Computed values

When Fe3CoSn4 (Im-3m) is calculated with SevenNet-0 (machine-learned potential) (remark: not the ground state), the shear modulus (VRH average) is 21.94 GPa, the E_VRH is 62.83 GPa, the maximum zone-centre phonon frequency ω_max of the modelled cell is 200.6 cm^-1, the Hill-averaged Poisson ratio is 0.432, the isotropic aggregate V_P is 4.386 km/s and the transverse elastic wave velocity in the polycrystal is 1.521 km/s. When rhombohedral CrKTe2 (R-3m) is calculated with DFT-PBEsol, the shear modulus (VRH average) is 21.79 GPa, the E_VRH is 54.74 GPa, the highest spin moment of any atom is 3.061 Bohr magnetons, the Hill-averaged Poisson ratio is 0.256, the isotropic aggregate V_P is 3.616 km/s and the transverse elastic wave velocity in the polycrystal is 2.071 km/s. We ran PET-MAD-S 1.6 (machine-learned potential) on zinc-blende beryllium polonide (F-43m) and found that its shear modulus (VRH average) is 32.23 GPa, its E_VRH is 78.87 GPa, its elastic modulus C11 is 78.12 GPa, its elastic modulus C12 is 32.23 GPa, its elastic modulus C44 is 40.48 GPa and its Hill-averaged Poisson ratio is 0.223. When monoclinic SnPb4S3Se2 (Cm) is calculated with DFT-PBEsol, the shear modulus (VRH average) is 30.67 GPa, the E_VRH is 77.15 GPa, the Hill-averaged Poisson ratio is 0.258, the isotropic aggregate V_P is 3.524 km/s, the transverse elastic wave velocity in the polycrystal is 2.013 km/s and the elastic Debye temperature θ_D is 223.7 K.